Calculated properties

A15 Nb3Te by AM05 => energy of formation -0.2 eV per atom
C14H12N2Se4 [No. 2], under 2 GPa by r²SCAN+D3(BJ) => hole mass (harmonic mean over directions) 2.141 m_e
Ga2AlB2P5 [R3m], R3m order with 43% unlike pairs by GAM => calculated band gap 1.2 eV
LaTiTaO6 [No. 163] by r2SCAN => energy of formation -3.5 eV per atom
LaAuSnS3 [No. 63] by PBEsol => volume 25 Å³ per atom
rhombohedral LaAlO3 [No. 167], strained +1.5% in shear between [0001] and [11-20] by r2SCAN (remark: doubtful: two programs disagree under PBEsol) => mean electron mass 0.64 electron masses
CaTi2O5 [No. 2], in the CaGe2O5 lattice by SCAN => calculated band gap 3.3 eV
Ga4B2N4AsP [No. 8] by HSE06 => calculated smallest direct gap 2.009 eV
Pb2LaTaO6 [No. 148] by r2SCAN => calculated band gap 3.2 eV
VSTe [P2/m] by rVV10 => bulk modulus 39 GPa
Sc2Bi2Sb2Te9 [No. 8] by r²SCAN+D3(BJ) => mean electron mass 1.02 electron masses
La2Pd4Al3Si [No. 115], in the La2Pd4Ga3Si lattice by optB86b-vdW (remark: doubtful) => density of states within about 0.2 eV of the Fermi level 0.614 states/eV per atom
SnZn2SeS2 [No. 12], in the SnNi2SeS2 lattice by r2SCAN => mean distance to the nearest neighbour 2.390 Å, mean distance from the Zn site to its first shell of neighbours 2.404 Å
Nb2BiS6 [No. 12] by MACE-MPA-0 (machine-learned potential) (remark: doubtful: it relaxed to a cell whose proportions differ from the given one's by over 8%) => energy of formation -0.6 eV per atom
Ba4Ti3Se10 [I4/mmm], on the lattice of Ba4Zr3Se10 by PBEsol => density of states within about 0.4 eV of the Fermi level 0.324 states/eV per atom
La2Ir3PdSi4 [No. 115] by r2SCAN => calculated band gap 0.0 eV
SrMgAg5 [No. 119] by PBEsol => energy of formation -0.2 eV per atom
MnCu2Sb [No. 225] by PBEsol => lowest optical phonon at the zone centre (negative if imaginary) 114.7 cm⁻¹
MoTiTe4 [P-6m2] by rev-vdW-DF2 => density of states within about 0.2 eV of the Fermi level 0.347 states/eV per atom
NaLiHfTeO6 [No. 146] by SevenNet-l3i5 (machine-learned potential) => lowest optical phonon at the zone centre (negative if imaginary) 106.7 cm⁻¹
Cd2Zn2Se3Te [C2], -1% biaxial strain in the (001) plane by GW (G₀W₀@r²SCAN) => calculated band gap 1.8 eV
Al2B3As3Sb2 [Imm2], +2% uniaxial strain along [010] by r2SCAN => volume 19 Å³ per atom
Nb2GeAs3 [No. 115] by PBEsol => lowest optical phonon at the zone centre (negative if imaginary) 115.4 cm⁻¹
MgAu5Sn [No. 123] by AM05 => calculated band gap 0.0 eV